{"formula": "H in-diffusion at Al/Ni-terminated NiAl(110)", "case": "1.4 H atoms/nm², from its most stable site up to 2.15 Å deep to that 2.15 to 4.3 Å deep", "xc": "BEEF-vdW on rescaled rev-vdW-DF2 geometries", "remark": "not checked against measurements", "Ea (overall, without ZPE) [eV]": 0.56}
{"formula": "am-SiO2 with a surface OH concentration of 4.1 per nm²", "case": "C atom (in C12H34N4Zr; bonded to 3 H and N; one of 4 alike) of reacted Zr(NEtMe)4 (turned into C12H34N4Zr (with H2 from the slab, on O)), coverage 0.69 per nm²", "xc": "r2SCAN on r2SCAN+rVV10 geometries", "remark": "one small patch, and a learned potential made the glass; the surface is metastable, as it has a lower form; other products may be lower", "ground-state QTAIM charge of C [e]": 0.33, "q_Bader(C) with the core hole (hole charge included) [e]": -0.81, "ΔN_Bader of the adsorbate (core-hole state minus ground state, overestimates charge transfer)": 0.08, "range (max − min) of C 1s shifts over like atoms in the initial-state approximation [eV]": 0.39}
{"formula": "gas-phase reaction PbEt4 → PbEt3 + Et", "xc": "a collision-limit estimate on PBE0-D3(BJ)", "remark": "not checked against measurements", "upper-limit estimate of log10(k∞ / s⁻¹) at T = 200 °C": -3.2, "upper-limit estimate of log10(k∞ / s⁻¹) at T = 300 °C": 0.8, "upper-limit estimate of log10(k∞ / s⁻¹) at T = 400 °C": 3.6}
{"formula": "lone tungsten (W) atom on free-standing pristine monolayer h-BN, lattice stretched 4% in both in-plane directions", "xc": "r2SCAN+rVV10", "remark": "this method missed its lab check", "binding energy at the most stable site, relative to the free atom (positive = bound) [eV]": 0.42, "ETS (through-sheet penetration, free atom = 0) [eV]": 2.78, "most favorable site energy measured from bulk tungsten [eV]": 7.94, "energy of the penetration transition state referenced to bulk W [eV]": 11.14}